Computed values

crystal & space group & case & functional & remark & result \\
\hline
β-Si$_3$N$_4$(0001) functionalized with NH$_2$ at 6.0/nm² and NH at 6.0/nm² & - & band of the antisymmetric Si-N stretch of N bonded to Hf and three Si (mixed with the Si-N stretch of NH bonded to Hf and Si; the lower in wavenumber of 2 such; one mode per cell) at the reacting site after the step N-Hf(NH2)(NMe2)2* + NH3 → N-Hf(NH2)2(NMe2)* + HNMe2 (earlier: Hf(NMe2)4 binds at N-H and loses NMe2 as HNMe2, then NH3 replaces the grafted group's NMe2 with NH2, releasing HNMe2), 1.5 nm² cell & rev-vdW-DF2 & such values missed their lab check in r2SCAN+rVV10; the product may have lower forms & harmonic wavenumber 862 cm-1 \\
a-SiO$_2$ with 4.1 surface OH sites per nm² & - & band of the symmetric N-C stretch of CH3 bonded to N (mixed with the rock of CH3 bonded to N; Si-N stretch of N bonded to two C and Si; the higher in wavenumber of 2 such; one mode per cell) at the reacting site after the step O-H* + SiMe2(NMe2)2 → O-SiMe(NMe2)2* + CH4, 1.5 nm² cell & r2SCAN+rVV10 & such values missed their lab check in r2SCAN+rVV10; one small patch, and a learned potential made the glass; the product may have lower forms & harmonic wavenumber 1025 cm-1; harmonic wavenumber with D in place of H 861 cm-1 \\
bare Mo(110) & - & band of the symmetric Mo-C stretch of CH3 bonded to three Mo (one mode per cell) at the reacting site after the step AlMe2(OiPr) → AlMe(OiPr)* + Me*, 1.1 nm² cell & DFT (PBEsol) & such values missed their lab check in r2SCAN+rVV10; the product may have lower forms & harmonic wavenumber 399 cm-1 \\
H/4H-SiC(0001) (1 ML, Si on-top sites) & - & band of the antisymmetric N-C stretch of CH3 bonded to N (mixed with the rock of CH3 bonded to N; 2 modes per cell) at the reacting site after the step Si-H* + Hf(NMe2)4 → Si-Hf(NMe2)3* + HNMe2, 1.0 nm² cell & rev-vdW-DF2 & the product may have lower forms & harmonic wavenumber (intensity-weighted mean) 1130 cm-1 \\
hexagonal La$_2$O$_3$ & - & Y–H complex (Y$_{\mathrm{La}}$–H$_{\mathrm{i}}$), charge +1, C1 symmetry, local vibrational mode: the 3rd highest of 3, a bend or wag of H across its bond to O & RPBE at r2SCAN's lattice & - & harmonic wavenumber 661 cm-1 \\
clean Ru(0001) surface & - & band of the umbrella of CH3 bonded to Ru and Si (2 modes per cell) at the reacting site after the step SiHMe3 → SiMe3* + H*, 1.0 nm² cell & rev-vdW-DF2 & such values missed their lab check in r2SCAN+rVV10; the product may have lower forms & harmonic wavenumber (intensity-weighted mean) 1271 cm-1 \\
otherwise H-terminated Si(110) & - & band of the Si-H stretch of SiH bonded to three Si (mixed with the As-H stretch of AsH2 bonded to Ge; 2 modes per cell) at the reacting site after the step AsH3(g) → AsH2* + H* (at two bonded surface atoms (bare Ge and bare Ge)), 1.3 nm² cell & r2SCAN+rVV10 & the product may have lower forms & harmonic wavenumber (intensity-weighted mean) 2165 cm-1; anharmonic wavenumber (Morse estimate) 2087 cm-1; harmonic wavenumber with D in place of H 1556 cm-1 \\
wurtzite ZnO & - & Na–S complex (NaZn–SO), charge +3, C1 but nearly Cs symmetry, local vibrational mode: the highest of 6 found about its light atoms & RPBE at r2SCAN's lattice & its lab check passed, but had no case like this; further local modes may be missing & harmonic wavenumber 752 cm-1 \\
2H-WSe$_2$ & - & O–vacancy complex (OSe–VSe), 2H polytype, at the measured lattice, charge 0, C3v symmetry, local vibrational mode: the highest of 2 & hybrid DFT (HSE06) & - & harmonic wavenumber 581 cm-1 \\
(10$\bar{1}$0) face of AlN whose topmost Al atoms each carry one OH and whose topmost N atoms each carry one H & - & gain peak (mostly the O-H stretch of weakly hydrogen-bonded OH bonded to Al and Mo) in the infrared difference spectrum (after less before, reacting groups only, field normal to the surface, 20 cm-1 line width) of the step O-H* + MoO2Cl2 → O-MoO2Cl* + HCl, 0.9 nm² cell & r2SCAN+rVV10 & the product may have lower forms & harmonic wavenumber 3695 cm-1 \\
fluorinated α-Al2O3(1-102), with 8.2 terminal F and 8.2 bridging F per nm² & - & band of the skeletal bend at Al bonded to three F and three O (mixed with the motion of the slab's own bonds; Al-F stretch of F bonded to three Al; 2 modes per cell), 1.2 nm² cell & DFT (PBEsol) & such values missed their lab check in r2SCAN+rVV10; less sure, as it couples to atoms that were held & harmonic wavenumber (intensity-weighted mean) 569 cm-1 \\
amorphous InGaZnO4 with 6.9 OH per nm² & - & band of the Si-H stretch of SiH3 bonded to O (the 3rd highest in wavenumber of 3 such; one mode per cell) at the reacting site before the step O-SiH3* + H2O → O-SiH2(OH)* + H2 (earlier: SiH3(NiPr2) binds at O-H and loses NiPr2 as HNiPr2), 1.2 nm² cell & rev-vdW-DF2 & such values missed their lab check in r2SCAN+rVV10; one small patch, and a learned potential made the glass & harmonic wavenumber 2063 cm-1 \\
O/W(110) (2×1), 0.5 ML in threefold hollow sites & - & band of the umbrella of CH3 bonded to Si (3 modes per cell) at the reacting site after the step SiMe3(NMe2) → SiMe3* + NMe2*, 1.1 nm² cell & DFT (PBEsol) & such values missed their lab check in r2SCAN+rVV10; the product may have lower forms & harmonic wavenumber (intensity-weighted mean) 1214 cm-1 \\
HfZrO4 & Pc & Ti on Hf's site next to interstitial H, polar orthorhombic phase, Hf and Zr in alternate (001) planes, charge 0, C1 symmetry, local vibrational mode: the highest of 3, mainly a stretch of O-H & DFT (r2SCAN) & - & harmonic wavenumber 3616 cm-1; harmonic wavenumber (D in place of the defect's H) 2629 cm-1; harmonic wavenumber (¹⁸O in place of ¹⁶O at an O 0.97 Å from the defect's H) 3604 cm-1 \\
ZB GaAs & - & Si–vacancy complex (SiGa–VAs), charge 0, Cs symmetry, local vibrational mode: the highest of 3 & RPBE at r2SCAN's lattice & - & harmonic wavenumber (64-site cell, one k-point) 315 cm-1 \\
OH-covered monoclinic HfO$_2$($\bar{1}$11) (2.3 terminal OH nm⁻², 2.3 bridging OH nm⁻²) & - & band of the Mo-O stretch of O bonded to three Hf and Mo (mixed with the symmetric Mo-F stretch of F bonded to Hf and Mo; one mode per cell) at the reacting site after the step O-H* + MoF6 → O-MoF5* + HF, 1.3 nm² cell & DFT (PBEsol) & such values missed their lab check in r2SCAN+rVV10; other bonds also changed, which the equation doesn't show; the product may have lower forms & harmonic wavenumber 553 cm-1 \\